DFT results

| Crystal | Symmetry | Theory | Remark | Result |
|---|---|---|---|---|
| GaAl4PSb4 | #44 | TASK | - | orientationally averaged effective hole mass (harmonic average) 0.306 m_e |
| Ba2Mg2AsPH2 | #157 | PBEsol | - | orientationally averaged effective hole mass (harmonic average) 0.465 m_e; enthalpy of mixing ΔH_mix from the P3m1 end members BaMgAsH and BaMgPH 0.702 meV atom⁻¹ |
| KIn2F7 | #65 | vdW-DF2 | doubtful | orientationally averaged effective hole mass (harmonic average) 4.498 m_e |
| AgBC4PN3 | #160 | r2SCAN | doubtful | orientationally averaged effective hole mass (harmonic average) 2.191 m_e |